{"formula": "H-elimination step cyclo[C(CH₂CH₃)CH₂CH₂CH₂CH₂CH₂]* → cyclo[C(CH₂CH₃)CH₂CH₂CH₂CH₂CH]* + H* on an Mo(111) slab", "xc": "rev-vdW-DF2", "remark": "not checked against measurements", "reaction energy relative to isolated adsorbed species, without coadsorbate interactions [eV]": -0.51}
{"formula": "hydroxylated ZrO₂(-111) in the monoclinic phase, with 4.5 bridging OH/nm²", "case": "reaction O-H* + HfCp2Cl2 → O-Hf(C5H5)Cl2* + CpH (HfCp2Cl2 = dichlorobis(cyclopentadienyl)hafnium), 1.33 nm² cell", "xc": "ωB97M-V//r²SCAN+rVV10", "remark": "not checked against measurements; other bonds change too; the gaseous product is hardly bound there", "reaction energy with the products still adsorbed, referenced to the separated reactants [eV]": -0.92}
{"formula": "the reaction N(CH3)3* → CH3N(CH2)CH3* + H* on Ni(111)", "xc": "r²SCAN+rVV10//rev-vdW-DF2", "remark": "not checked against measurements", "reaction energy relative to isolated adsorbed species, without coadsorbate interactions [eV]": -0.05}
{"formula": "the reaction Rh(EtCp)(cod)* + H* → Rh(cod)* + EtCpH* on Rh(211)", "case": "EtCpH: 1-ethylcyclopentadiene, cod: 1,5-cyclooctadiene", "xc": "optB88-vdW//rev-vdW-DF2", "remark": "this method puts whole depositions too far uphill", "reaction energy relative to isolated adsorbed species, without coadsorbate interactions [eV]": -1.51}